Relaxed structures from a DFT study of the reaction I* + H* → HI(g) (recombinative desorption) at facing atoms of two dimer rows (Ge-I and Sn-H) on otherwise clean Ge(001)-2×1

They can include metastable forms and reference structures, such as a clean host or a free molecule. Learned potentials proposed many of the starting structures, and made any amorphous part.

A slab (Ge111H33ISn), relaxed in r2SCAN+rVV10 with the first 64 atoms held:
146
Lattice="16.001 0 0 0 16.001 0 0 0 25" pbc="T T F"
H 2 0.829 6
H 6 0.829 6
H 10.001 0.829 6
H 14.001 0.829 6
H 2 3.171 6
H 6 3.171 6
H 10.001 3.171 6
H 14.001 3.171 6
H 2 4.829 6
H 6 4.829 6
H 10.001 4.829 6
H 14.001 4.829 6
H 2 7.171 6
H 6 7.171 6
H 10.001 7.171 6
H 14.001 7.171 6
H 2 8.83 6
H 6 8.83 6
H 10.001 8.83 6
H 14.001 8.83 6
H 2 11.172 6
H 6 11.172 6
H 10.001 11.172 6
H 14.001 11.172 6
H 2 12.83 6
H 6 12.83 6
H 10.001 12.83 6
H 14.001 12.83 6
H 2 15.172 6
H 6 15.172 6
H 10.001 15.172 6
H 14.001 15.172 6
Ge 2 2 7
Ge 6 2 7
Ge 10.001 2 7
Ge 14.001 2 7
Ge 2 6 7
Ge 6 6 7
Ge 10.001 6 7
Ge 14.001 6 7
Ge 2 10.001 7
Ge 6 10.001 7
Ge 10.001 10.001 7
Ge 14.001 10.001 7
Ge 2 14.001 7
Ge 6 14.001 7
Ge 10.001 14.001 7
Ge 14.001 14.001 7
Ge 0 2 8.414
Ge 4 2 8.414
Ge 8.001 2 8.414
Ge 12.001 2 8.414
Ge 0 6 8.414
Ge 4 6 8.414
Ge 8.001 6 8.414
Ge 12.001 6 8.414
Ge 0 10.001 8.414
Ge 4 10.001 8.414
Ge 8.001 10.001 8.414
Ge 12.001 10.001 8.414
Ge 0 14.001 8.414
Ge 4 14.001 8.414
Ge 8.001 14.001 8.414
Ge 12.001 14.001 8.414
Ge 4.007 0 9.82
Ge 7.932 0 9.825
Ge 12.018 0 9.832
Ge 15.941 0 9.819
Ge 4.04 3.998 9.822
Ge 7.974 4.002 9.827
Ge 12.072 4 9.823
Ge 15.998 3.997 9.817
Ge 3.998 8 9.828
Ge 7.926 8.001 9.827
Ge 12.037 8 9.824
Ge 15.961 8.001 9.831
Ge 4.04 12.002 9.821
Ge 7.975 11.999 9.827
Ge 12.071 12 9.823
Ge 15.999 12.005 9.817
Ge 1.967 0 11.142
Ge 9.962 0 11.149
Ge 10.034 3.993 11.134
Ge 9.979 8 11.119
Ge 10.034 12.007 11.136
Ge 2.019 4.019 11.164
Ge 1.975 8.001 11.184
Ge 2.019 11.984 11.165
Ge 5.966 0 11.324
Ge 13.98 0 11.332
Ge 6.01 3.994 11.318
Ge 14.045 3.992 11.315
Ge 5.958 8 11.334
Ge 13.992 8.001 11.333
Ge 6.009 12.007 11.317
Ge 14.045 12.009 11.315
Ge 1.995 1.998 12.522
Ge 10.006 2.007 12.545
Ge 10.009 6.01 12.515
Ge 10.01 9.988 12.517
Ge 1.996 14.004 12.526
Ge 10.006 13.994 12.545
Ge 2.036 5.997 12.571
Ge 2.036 10.005 12.569
Ge 5.974 1.998 12.785
Ge 14.033 2.001 12.79
Ge 5.91 5.984 12.778
Ge 14.074 5.983 12.775
Ge 5.909 10.016 12.779
Ge 14.074 10.018 12.777
Ge 5.974 14.002 12.783
Ge 14.034 14 12.788
Ge 8.035 5.97 14.04
Ge 8.033 10.025 14.041
Ge 8.064 1.849 14.122
Ge 0.11 1.878 14.139
Ge 3.896 2.119 14.127
Ge 11.939 2.122 14.121
Ge 11.966 5.823 14.073
Ge 11.967 10.188 14.077
Ge 3.899 13.883 14.129
Ge 11.94 13.889 14.12
Ge 0.108 14.12 14.141
Ge 8.064 14.148 14.121
Ge 3.877 5.88 14.174
Ge 0.119 6.155 14.165
Ge 0.119 9.844 14.164
Ge 3.875 10.123 14.174
Ge 3.004 0 14.902
Ge 11.021 0.005 14.912
Ge 9.02 3.93 14.943
Ge 1.02 4.011 14.913
Ge 11.277 8.005 14.875
Ge 1.019 11.987 14.914
Ge 9.02 12.066 14.941
Ge 8.798 7.998 15.198
Sn 3.17 8.001 15.566
Ge 3.399 3.973 15.735
Ge 11.421 3.998 15.742
Ge 3.398 12.029 15.736
Ge 11.421 12.013 15.741
Ge 8.628 15.999 15.737
Ge 0.62 -0.001 15.751
Ge 0.422 7.999 15.854
H 3.978 8.004 17.094
I 8.335 7.997 17.708

A slab (Ge111H33ISn), relaxed in r2SCAN+rVV10 with the first 64 atoms held:
146
Lattice="16.001 0 0 0 16.001 0 0 0 25" pbc="T T F"
H 2 0.829 6
H 6 0.829 6
H 10.001 0.829 6
H 14.001 0.829 6
H 2 3.171 6
H 6 3.171 6
H 10.001 3.171 6
H 14.001 3.171 6
H 2 4.829 6
H 6 4.829 6
H 10.001 4.829 6
H 14.001 4.829 6
H 2 7.171 6
H 6 7.171 6
H 10.001 7.171 6
H 14.001 7.171 6
H 2 8.83 6
H 6 8.83 6
H 10.001 8.83 6
H 14.001 8.83 6
H 2 11.172 6
H 6 11.172 6
H 10.001 11.172 6
H 14.001 11.172 6
H 2 12.83 6
H 6 12.83 6
H 10.001 12.83 6
H 14.001 12.83 6
H 2 15.172 6
H 6 15.172 6
H 10.001 15.172 6
H 14.001 15.172 6
Ge 2 2 7
Ge 6 2 7
Ge 10.001 2 7
Ge 14.001 2 7
Ge 2 6 7
Ge 6 6 7
Ge 10.001 6 7
Ge 14.001 6 7
Ge 2 10.001 7
Ge 6 10.001 7
Ge 10.001 10.001 7
Ge 14.001 10.001 7
Ge 2 14.001 7
Ge 6 14.001 7
Ge 10.001 14.001 7
Ge 14.001 14.001 7
Ge 0 2 8.414
Ge 4 2 8.414
Ge 8.001 2 8.414
Ge 12.001 2 8.414
Ge 0 6 8.414
Ge 4 6 8.414
Ge 8.001 6 8.414
Ge 12.001 6 8.414
Ge 0 10.001 8.414
Ge 4 10.001 8.414
Ge 8.001 10.001 8.414
Ge 12.001 10.001 8.414
Ge 0 14.001 8.414
Ge 4 14.001 8.414
Ge 8.001 14.001 8.414
Ge 12.001 14.001 8.414
Ge 4.073 0 9.825
Ge 7.996 0 9.82
Ge 12.06 0 9.821
Ge 15.984 0 9.832
Ge 4.019 4.003 9.831
Ge 7.959 3.996 9.818
Ge 12.005 3.994 9.814
Ge 15.933 4.002 9.829
Ge 4.067 8 9.826
Ge 7.995 8.001 9.826
Ge 12.049 8 9.821
Ge 15.971 8.001 9.827
Ge 4.019 11.998 9.831
Ge 7.959 12.005 9.818
Ge 12.006 12.006 9.814
Ge 15.933 12 9.829
Ge 2.041 0.002 11.145
Ge 10.033 0.001 11.146
Ge 2.023 8.003 11.134
Ge 1.964 4.012 11.157
Ge 9.982 4.005 11.154
Ge 10.031 8.001 11.159
Ge 1.965 11.994 11.154
Ge 9.983 11.995 11.154
Ge 6.042 -0.001 11.326
Ge 14.022 -0.001 11.333
Ge 5.992 3.99 11.312
Ge 13.954 3.992 11.317
Ge 6.031 8 11.33
Ge 14.011 8 11.329
Ge 5.992 12.011 11.313
Ge 13.954 12.008 11.317
Ge 1.996 2.008 12.545
Ge 10.002 1.997 12.533
Ge 9.981 5.996 12.534
Ge 2.003 9.978 12.547
Ge 9.982 10.006 12.536
Ge 1.997 13.997 12.544
Ge 10.002 14.004 12.529
Ge 2.002 6.03 12.551
Ge 6.03 1.998 12.785
Ge 13.969 2 12.79
Ge 6.084 5.98 12.767
Ge 13.928 5.986 12.775
Ge 6.083 10.02 12.766
Ge 13.929 10.013 12.773
Ge 6.03 14.002 12.787
Ge 13.968 14 12.791
Ge 3.942 1.823 14.122
Ge 11.894 1.876 14.147
Ge 0.063 2.105 14.119
Ge 8.101 2.139 14.141
Ge 0.02 5.822 14.088
Ge 3.987 5.929 14.061
Ge 8.14 5.914 14.13
Ge 3.986 10.074 14.061
Ge 8.138 10.085 14.131
Ge 0.024 10.161 14.083
Ge 0.062 13.88 14.121
Ge 8.103 13.86 14.139
Ge 11.891 14.123 14.144
Ge 3.941 14.178 14.122
Ge 11.868 6.156 14.151
Ge 11.871 9.843 14.153
Ge 8.987 -0.001 14.92
Ge 2.987 3.893 14.922
Ge 10.979 4.013 14.906
Ge 0.665 7.991 14.944
Ge 10.979 11.986 14.905
Ge 2.986 12.108 14.924
Ge 0.982 15.993 14.921
Ge 8.803 7.999 15.264
Sn 3.286 8.001 15.504
Ge 0.59 3.981 15.733
Ge 8.601 4.026 15.739
Ge 0.589 12.003 15.733
Ge 8.601 11.973 15.739
Ge 3.378 0 15.75
Ge 11.375 -0.001 15.755
Ge 11.347 7.999 15.82
H 3.646 8.003 17.177
I 7.467 7.998 17.488

A slab (Ge111H35ISn), relaxed in r2SCAN+rVV10 with the first 64 atoms held:
148
Lattice="16.001 0 0 0 16.001 0 0 0 25" pbc="T T F"
H 2 0.829 6
H 6 0.829 6
H 10.001 0.829 6
H 14.001 0.829 6
H 2 3.171 6
H 6 3.171 6
H 10.001 3.171 6
H 14.001 3.171 6
H 2 4.829 6
H 6 4.829 6
H 10.001 4.829 6
H 14.001 4.829 6
H 2 7.171 6
H 6 7.171 6
H 10.001 7.171 6
H 14.001 7.171 6
H 2 8.83 6
H 6 8.83 6
H 10.001 8.83 6
H 14.001 8.83 6
H 2 11.172 6
H 6 11.172 6
H 10.001 11.172 6
H 14.001 11.172 6
H 2 12.83 6
H 6 12.83 6
H 10.001 12.83 6
H 14.001 12.83 6
H 2 15.172 6
H 6 15.172 6
H 10.001 15.172 6
H 14.001 15.172 6
Ge 2 2 7
Ge 6 2 7
Ge 10.001 2 7
Ge 14.001 2 7
Ge 2 6 7
Ge 6 6 7
Ge 10.001 6 7
Ge 14.001 6 7
Ge 2 10.001 7
Ge 6 10.001 7
Ge 10.001 10.001 7
Ge 14.001 10.001 7
Ge 2 14.001 7
Ge 6 14.001 7
Ge 10.001 14.001 7
Ge 14.001 14.001 7
Ge 0 2 8.414
Ge 4 2 8.414
Ge 8.001 2 8.414
Ge 12.001 2 8.414
Ge 0 6 8.414
Ge 4 6 8.414
Ge 8.001 6 8.414
Ge 12.001 6 8.414
Ge 0 10.001 8.414
Ge 4 10.001 8.414
Ge 8.001 10.001 8.414
Ge 12.001 10.001 8.414
Ge 0 14.001 8.414
Ge 4 14.001 8.414
Ge 8.001 14.001 8.414
Ge 12.001 14.001 8.414
Ge 4.067 0 9.824
Ge 7.992 0 9.827
Ge 12.063 0 9.825
Ge 15.989 0 9.83
Ge 4.012 3.997 9.823
Ge 7.949 3.997 9.82
Ge 12.018 3.995 9.819
Ge 15.948 3.998 9.825
Ge 4.048 8 9.825
Ge 7.977 8.001 9.825
Ge 12.051 8 9.823
Ge 15.981 8.001 9.826
Ge 4.013 12.003 9.823
Ge 7.949 12.005 9.82
Ge 12.019 12.005 9.818
Ge 15.948 12.003 9.824
Ge 9.981 3.997 11.141
Ge 10.019 8 11.145
Ge 9.982 12 11.14
Ge 2.038 0.001 11.151
Ge 10.036 -0.001 11.155
Ge 1.975 4.015 11.156
Ge 2.019 8.002 11.153
Ge 1.975 11.987 11.156
Ge 6.033 0 11.33
Ge 14.026 0 11.334
Ge 5.977 3.991 11.313
Ge 13.973 3.997 11.319
Ge 6.013 8.001 11.329
Ge 14.015 8.001 11.327
Ge 5.977 12.011 11.313
Ge 13.974 12.005 11.319
Ge 1.994 2.006 12.541
Ge 9.994 2.003 12.543
Ge 1.961 6.009 12.539
Ge 9.967 5.992 12.513
Ge 1.96 9.994 12.54
Ge 9.966 10.008 12.515
Ge 1.995 13.996 12.539
Ge 9.994 13.994 12.538
Ge 6 2 12.789
Ge 13.993 2.004 12.791
Ge 6.026 5.981 12.771
Ge 14.022 5.989 12.779
Ge 6.026 10.021 12.77
Ge 14.022 10.013 12.778
Ge 6.002 14.001 12.791
Ge 13.993 13.998 12.792
Ge 3.919 1.833 14.136
Ge 11.908 1.864 14.141
Ge 0.075 2.126 14.134
Ge 8.079 2.135 14.14
Ge 0.097 5.903 14.128
Ge 8.109 5.873 14.108
Ge 3.923 5.962 14.067
Ge 11.906 6.023 14.068
Ge 3.923 10.04 14.068
Ge 11.906 9.981 14.069
Ge 0.096 10.096 14.129
Ge 8.107 10.131 14.109
Ge 0.076 13.873 14.133
Ge 8.083 13.868 14.137
Ge 11.906 14.14 14.138
Ge 3.918 14.168 14.135
Ge 0.98 -0.001 14.919
Ge 8.98 0.002 14.92
Ge 2.954 3.91 14.922
Ge 10.947 3.957 14.946
Ge 10.947 12.047 14.947
Ge 2.954 12.092 14.923
Ge 8.665 8.002 15.218
Ge 0.513 7.999 15.338
Ge 11.17 8.002 15.324
Sn 3.17 8.001 15.549
Ge 0.572 4.01 15.738
Ge 0.572 11.99 15.739
Ge 3.373 0 15.756
Ge 11.37 0.001 15.75
Ge 8.563 4.018 15.76
Ge 8.563 11.987 15.761
H 15.9 7.999 16.749
H 11.701 8.002 16.765
H 3.846 8.001 17.127
I 7.803 8.001 17.635

A slab (Ge111H33ISn), relaxed in r2SCAN+rVV10 with the first 64 atoms held:
146
Lattice="16.001 0 0 0 16.001 0 0 0 25" pbc="T T F"
H 2 0.829 6
H 6 0.829 6
H 10.001 0.829 6
H 14.001 0.829 6
H 2 3.171 6
H 6 3.171 6
H 10.001 3.171 6
H 14.001 3.171 6
H 2 4.829 6
H 6 4.829 6
H 10.001 4.829 6
H 14.001 4.829 6
H 2 7.171 6
H 6 7.171 6
H 10.001 7.171 6
H 14.001 7.171 6
H 2 8.83 6
H 6 8.83 6
H 10.001 8.83 6
H 14.001 8.83 6
H 2 11.172 6
H 6 11.172 6
H 10.001 11.172 6
H 14.001 11.172 6
H 2 12.83 6
H 6 12.83 6
H 10.001 12.83 6
H 14.001 12.83 6
H 2 15.172 6
H 6 15.172 6
H 10.001 15.172 6
H 14.001 15.172 6
Ge 2 2 7
Ge 6 2 7
Ge 10.001 2 7
Ge 14.001 2 7
Ge 2 6 7
Ge 6 6 7
Ge 10.001 6 7
Ge 14.001 6 7
Ge 2 10.001 7
Ge 6 10.001 7
Ge 10.001 10.001 7
Ge 14.001 10.001 7
Ge 2 14.001 7
Ge 6 14.001 7
Ge 10.001 14.001 7
Ge 14.001 14.001 7
Ge 0 2 8.414
Ge 4 2 8.414
Ge 8.001 2 8.414
Ge 12.001 2 8.414
Ge 0 6 8.414
Ge 4 6 8.414
Ge 8.001 6 8.414
Ge 12.001 6 8.414
Ge 0 10.001 8.414
Ge 4 10.001 8.414
Ge 8.001 10.001 8.414
Ge 12.001 10.001 8.414
Ge 0 14.001 8.414
Ge 4 14.001 8.414
Ge 8.001 14.001 8.414
Ge 12.001 14.001 8.414
Ge 4.066 0 9.823
Ge 7.99 0 9.827
Ge 12.063 0 9.823
Ge 15.988 0 9.827
Ge 4.01 3.998 9.823
Ge 7.948 3.998 9.82
Ge 12.017 3.996 9.819
Ge 15.951 3.999 9.826
Ge 4.047 8 9.827
Ge 7.975 8.001 9.826
Ge 12.052 8 9.825
Ge 15.981 8.001 9.827
Ge 4.01 12.003 9.823
Ge 7.948 12.004 9.82
Ge 12.018 12.004 9.818
Ge 15.951 12.002 9.826
Ge 2.037 0.001 11.145
Ge 9.981 3.999 11.145
Ge 10.019 7.999 11.146
Ge 9.982 11.998 11.143
Ge 10.035 -0.001 11.151
Ge 1.974 4.016 11.163
Ge 2.017 8.002 11.159
Ge 1.974 11.987 11.163
Ge 6.031 0 11.33
Ge 14.027 0.001 11.33
Ge 5.974 3.988 11.31
Ge 13.974 3.993 11.316
Ge 6.011 8.001 11.333
Ge 14.017 8.001 11.328
Ge 5.975 12.014 11.31
Ge 13.974 12.009 11.316
Ge 1.995 2.002 12.538
Ge 9.995 2.001 12.541
Ge 9.956 5.999 12.523
Ge 9.956 9.999 12.523
Ge 1.995 14.001 12.535
Ge 9.994 13.996 12.536
Ge 1.969 6.015 12.553
Ge 1.97 9.988 12.554
Ge 5.998 1.999 12.789
Ge 13.993 2.001 12.789
Ge 6.021 5.976 12.769
Ge 14.024 5.988 12.776
Ge 6.02 10.026 12.768
Ge 14.023 10.015 12.775
Ge 5.999 14.002 12.79
Ge 13.993 14.001 12.789
Ge 3.916 1.83 14.135
Ge 11.91 1.863 14.136
Ge 0.076 2.123 14.129
Ge 8.079 2.135 14.136
Ge 0.087 5.903 14.135
Ge 8.095 5.866 14.112
Ge 3.931 5.963 14.083
Ge 11.918 6.034 14.074
Ge 3.932 10.038 14.086
Ge 11.916 9.972 14.072
Ge 0.086 10.098 14.135
Ge 8.094 10.137 14.111
Ge 0.077 13.878 14.127
Ge 8.082 13.868 14.133
Ge 11.909 14.143 14.135
Ge 3.914 14.17 14.133
Ge 0.98 0 14.922
Ge 8.98 0.002 14.914
Ge 2.952 3.908 14.915
Ge 10.957 3.961 14.932
Ge 10.956 12.046 14.932
Ge 2.952 12.092 14.917
Ge 8.638 8.002 15.213
Ge 0.483 8.001 15.37
Ge 11.173 8.003 15.361
Sn 3.156 8 15.561
Ge 11.369 0.002 15.747
Ge 0.573 4.003 15.731
Ge 0.572 11.999 15.732
Ge 3.372 -0.001 15.76
Ge 8.573 4.012 15.758
Ge 8.572 11.991 15.758
H 3.856 8 17.129
I 7.715 8.001 17.607
